First-principles data

Task: estimate the PBEsol result for PtNiCu2Al4 intermetallic (space group Pmmm, #47) (biaxial ε_∥ = -2%, (001) plane).
Answer: cell parameter a 2.953 Å, lattice parameter b 5.723 Å, lattice constant c 6.117 Å, D_calc 7.853 g/cc, mean nearest-neighbour (NN) spacing 2.538 Å and distance from aluminum to the closest atom in its first coordination shell 2.514 Å

Task: estimate the SCAN result for rhombohedral potassium metaniobate (space group R3m, #160) (+2% biaxial strain in (0001), no Poisson relaxation).
Answer: m_e* 1.13 m_e